First-principles data

compound	space group	functional	ΔHf [eV/atom]
Sn2Te3	R-3m	SCAN+rVV10	-0.16